{"formula": "Al3Sc", "sg": "Pm-3m, cubic", "case": "glide on (111) with slip vector 1/2[1-10], slip between atomic layers 2.29 Å apart, 3% compression along the plane normal, energies as enthalpies at fixed normal stress", "xc": "RPBE on r2SCAN geometries", "remark": "not checked against measurements", "γus (normal relaxation only) [mJ/m²]": 1093, "generalized stacking fault energy (GSFE) at the end of the slip path, relaxed only normal to the fault plane [mJ/m²]": 626}
{"formula": "Ti-doped InGaZnO4 (R3m, 11.1% of Zn sites substituted, 1.4×10²¹ cm⁻³)", "case": "Ga and Zn ordered into separate layers, periodic impurities in the neutral charge state, lattice vectors from r2SCAN before doping, SOC off", "xc": "HSE06 on r2SCAN geometries", "remark": "not checked against measurements", "magnetic moment per dopant atom [Bohr magnetons]": 1, "spin magnetic moment at the Ti site [Bohr magnetons]": 0.88, "spin moment on the atoms adjacent to Ti [Bohr magnetons]": -0.01}
{"formula": "model SiOCH: methylated a-SiO2, 2.8 Si-CH3 nm⁻², 1.4 OH nm⁻²", "case": "bis(2,4-dimethylpentadienyl)ruthenium adsorbed, 10 Pa gas pressure, 1.45 nm² cell", "xc": "transition-state theory on optB88-vdW//r2SCAN+rVV10", "remark": "not checked against measurements; one patch of a glass that a learned potential made; the slab may have a lower form", "lg θeq for molecular adsorption at 250 °C, with no reactions considered": -4.1}
{"formula": "pristine MgO(100)", "case": "etch step SF4(g) → F (on 1 Mg) + SF3 (on 2 Mg and 1 O) (SF4 breaking its S-F bond), periodic slab with a lateral area of 1.41 nm²", "xc": "HSE06-D3(BJ)//r2SCAN+rVV10", "remark": "the saddle covers only a later part of the step", "calculated transition-state bandgap of the thin slab with surface states [eV]": 4.65}
{"formula": "InGaZnO4 in a low-density amorphous state at 4.75 g/cm³", "case": "In atom (neighbours O at 2.02, 2.06, 2.07 and 2.11 Å; nearest metal Ga at 3.13 Å; 2.48 Å from the defect) at an O vacancy (charge +2; the missing O was bonded to 1 In and 2 Ga; nearest metals In at 2.5 Å, Ga at 2.6 Å, Ga at 2.8 Å, Zn at 3.3 Å and Zn at 3.3 Å)", "xc": "HSE06 on r2SCAN geometries", "remark": "such values missed their lab check, which had only other elements; a learned potential made the glass", "¹¹⁵In NQCC (C_Q) [MHz]": 358, "EFG tensor asymmetry": 0.59}
{"formula": "a Si dangling bond (backed by two N and one O) near the interface of Si4O5N2 on Si(001)", "case": "4.1 Å into the amorphous Si4O5N2 from interface 1, total charge 0, reaction: Si-Cl + H2O → Si-OH + HCl", "xc": "RPBE + transition-state theory with a kT/h prefactor", "remark": "one path at one site in one model; an end point may not be fully relaxed; the path dips below its start; not checked against measurements", "log10 of the forward rate constant (s⁻¹) from the ZPE-corrected barrier at 125 °C": 2.9, "log10 of the forward rate constant (s⁻¹) from the ZPE-corrected barrier at 400 °C": 7.2}
{"formula": "Mo(110) slab with a p(2×1) array of O adatoms in threefold-coordinated hollows (½ monolayer)", "case": "N atom (bonded to 2 C and Si) of intact adsorbed SiH3(NiPr2), θ = 0.89 nm⁻²", "xc": "PBEsol ΔSCF on r2SCAN+rVV10 geometries", "remark": "not checked against measurements; at best metastable, as a reacted form is lower; the hole is probably overscreened in this small cell", "N 1s XPS chemical shift vs. N bonded to 2 C and Si in the free SiH3(NiPr2) molecule, corrected by adding the work function of the surface without the adsorbate [eV]": -0.27}
{"formula": "β-ZrF4(-111)", "case": "reaction ZrCl2* + F* + HCl(g) → ZrCl3* + HF(g) at a top Zr atom (originally bonded to 6 F), 1.80 nm² cell", "xc": "ωB97M-V//r2SCAN+rVV10", "remark": "not checked against measurements; a state may be metastable", "ligand-uptake reaction energy [eV]": 0.49}
{"formula": "SrTiO3 perovskite (2 Al_Ti + 1 O vacancy per 8 f.u.)", "case": "lowest arrangement found, stress-free, space group Amm2, pseudocubic axes a ≤ b ≤ c", "xc": "DFT (LDA)", "remark": "the same calculation in r2SCAN+rVV10 missed its lab check; the cell is polar, so this may be a frozen ferroelectric's response; omits the quantum motion that keeps real SrTiO3 non-polar", "soft-mode wavenumber along a [cm^-1]": 156, "frequency of the b-polarised soft phonon [cm^-1]": 156, "soft-mode frequency ωs in the c direction [cm^-1]": 78, "ratio of the soft-mode dielectric strength to the ionic permittivity along a": 0.24, "soft-mode fraction of the ionic dielectric constant along b": 0.24, "ratio of the soft-mode dielectric strength to the ionic permittivity along c": 0.69}
{"formula": "electron-induced dipolar dissociation of gaseous RuF2Cl2 into Cl⁻ and RuF2Cl⁺", "xc": "ωB97M-V//ωB97X-D3(BJ)", "remark": "not checked against measurements; a ground state's spin is unsure", "thermodynamic threshold (T = 0 K) [eV]": 8.94}
{"formula": "gaseous ZnMe(OSiMe3)⁺", "case": "doublet, cation of: methyl(trimethylsiloxo)zinc", "xc": "ωB97X-D3(BJ)", "ZPVE [eV]": 4.056}
{"formula": "clean Si(001) 2×1 surface, four-dimer cell", "case": "reaction Si2H6(g) → SiH3* + SiH3* (dissociative adsorption; the two halves go to facing atoms of two dimer rows) at whichever two nearby dimer atoms give the lowest path (bare Si and bare Si), 1.18 nm² slab cell", "xc": "RPBE//r2SCAN+rVV10", "remark": "not checked against measurements; a state with two lone dangling bonds may have a lower, spin-polarized form; its electronic state is in doubt", "overall reaction energy, from the separated reactants to the product [eV]": -1.25}
{"formula": "Ag2Si2Sr", "sg": "I4/mmm, tetragonal", "case": "(111) single crystal, transport along [1-10], fully diffuse surface scattering (p = 0)", "xc": "r2SCAN + a Boltzmann size-effect model", "remark": "not checked against measurements; its bulk resistivity comes from a calculation that missed its lab check", "electrical resistivity as a 5 nm thin film at 295 K [μΩ-cm]": 27.4, "electrical resistivity as a 10 nm thin film at 295 K [μΩ-cm]": 19.8, "electrical resistivity as a 20 nm thin film at 295 K [μΩ-cm]": 15.6}
{"formula": "monoclinic HfO2(010) between W(110) electrodes", "case": "mean line of the regular W atoms inside the electrode in a stack", "xc": "LAK ΔSCF on r2SCAN geometries", "remark": "one small model of the interface", "W 4f7/2 core-electron binding energy (CEBE) from the Fermi level, with one-line calibration to experiment [eV]": 31.08}
{"formula": "the gas-phase dissociative ionization e⁻ + SiH2(NCMe) → SiH(NCMe) + H⁺ + 2 e⁻", "case": "NCMe: acetonitrile", "xc": "ωB97M-V//ωB97X-D3(BJ)", "remark": "not checked against measurements", "thermodynamic threshold (T = 0 K) [eV]": 16.62}
{"formula": "the reaction CH3CH* + O* → CH3C* + OH* on Ni(111)", "xc": "RPBE//rev-vdW-DF2", "remark": "not checked against measurements", "ΔE_rxn (species adsorbed separately) [eV]": -0.41}